Within r2SCAN+rVV10, cubic Zr<sub>2</sub>MoRh (Fm-3m) is found to have a V/N of 18 A^3/atom.
Within r2SCAN, orthorhombic AcB<sub>4</sub>O<sub>6</sub>N (Pmn2<sub>1</sub>) is found to have a V/N of 9 A^3/atom.
Within r2SCAN, orthorhombic Sc<sub>2</sub>Ni<sub>3</sub> (Immm) is found to have a V/N of 15 A^3/atom.
cubic As<sub>4</sub>XeKrO<sub>6</sub> (F-43m) was studied in vdW-DF3-opt2, where its V/N equals 25 A^3/atom.